{"formula": "BaSr₃Mg₄Ag₄", "sg": "No. 38", "xc": "LDA", "DOS within ~0.4 eV of E_F [states/eV per atom]": 0.620}
{"formula": "cubic titanium trialuminide", "case": "substitutional Fe impurity at the Al site (Fe_{Al}), 1 in 24", "xc": "HISS", "remark": "doubtful", "total spin moment per cell [Bohr magnetons]": 2.786}
{"formula": "double perovskite La₂FeCoO₆", "sg": "No. 148", "case": "substitutional Sn impurity at the Co site (Sn_{Co}), 1 in 4", "xc": "GGA-PBEsol", "remark": "doubtful", "total spin moment per cell [Bohr magnetons]": 19}
{"formula": "RbMgSb", "sg": "No. 129", "case": "(100)-oriented surface, 7.3 Å film", "xc": "WC", "E_vac − E_CBM [eV]": 2.88}
{"formula": "Sn₂Ge₃C", "sg": "No. 156", "case": "(112̄0)-oriented surface, 3.9 Å film", "xc": "r²SCAN", "E_vac − E_CBM [eV]": 4.19}
{"formula": "Ga", "sg": "Cmcm", "case": "(010) surface, 4.0 Å film", "experiment": "Ga (Cmce): mean surface energy = 0.77 J/m² (293 K)", "xc": "TM", "remark": "doubtful: it includes the strain energy of another functional's geometry", "surface energy [J/m^2]": 0.97}
{"formula": "Hf2IrPd", "sg": "C2/m", "case": "(001) surface, 19.9 Å film", "xc": "GGA-PBEsol", "surface energy [J/m^2]": 2.10}
{"formula": "Ta₂NbWS₈", "sg": "No. 187", "xc": "rVV10", "DOS within ~0.4 eV of E_F [states/eV per atom]": 0.515}
{"formula": "MAX-phase V₂GaC", "case": "substitutional Ag impurity at the Ga site (Ag_{Ga}), 1 in 8", "xc": "r2SCAN+SOC", "substitutional energy [eV]": 1.34}
{"formula": "MgZr₃Co₂", "sg": "No. 123", "xc": "HSE", "net magnetic moment μ [μB/atom]": 0.47}
{"formula": "Sc₂ZrN₃", "sg": "No. 164", "case": "(101̄0)-oriented surface, 13.8 Å film", "xc": "HSE12s", "remark": "doubtful: it includes the strain energy of another functional's geometry", "surface energy [J/m^2]": 2.84}
{"formula": "YScSe₂", "sg": "No. 123", "case": "neutral Se-on-Sc antisite (Se_{Sc}), 32-atom cell", "xc": "LDA", "DOS within ~0.4 eV of E_F [states/eV per atom]": 0.539}